* Ba3SiO(100) surface in Pnma, #62: r2SCAN ionization energy 1.68 eV
* SnSrSe2(100) surface in Fd-3m, #227: r2SCAN+rVV10 ionization energy 4.20 eV
* ThCaSb2(10-14) surface in R-3m, #166: r2SCAN ionization energy 4.24 eV
* spinel In2ZnO4(100) surface in Fd-3m, #227: r2SCAN ionization energy 6.06 eV
* ZrInCuS3(010) surface in Cmcm, #63: r2SCAN+rVV10 ionization energy 4.75 eV
* Ca2PN3(010) surface in Cmce, #64: r2SCAN ionization energy 2.29 eV
* ZnAg2SiSe4(100) surface in I222, #23: r2SCAN+rVV10 ionization energy 5.50 eV
* SnMgKRbS4(110) surface in I222, #23: r2SCAN ionization energy 3.98 eV
* HfPb2S4(010) surface in Pbam, #55: r2SCAN+rVV10 ionization energy 5.27 eV
* antiperovskite Ca3PN(100) surface in Pnma, #62: r2SCAN ionization energy 2.11 eV
* CuGa2AlNH3Se5(010) surface in Pmn21, #31: r2SCAN+rVV10 ionization energy 1.23 eV
* ZrSn3O8 in P-421m, (110) surface: r2SCAN ionization energy 7.61 eV
* GaZnAgS3(110) surface in C2221, #20: r2SCAN ionization energy 5.70 eV
* SrCaLaBiO6 in Pc, (010) surface: r2SCAN ionization energy 5.78 eV
* Ti3GaTl9O12(001) surface in P21, #4: r2SCAN ionization energy 5.01 eV
* wurtzite InSb in P63mc, (10-10) surface: r2SCAN+rVV10 ionization energy 4.73 eV; vs lab value: InSb (F-43m): ionisation energy 4.9 eV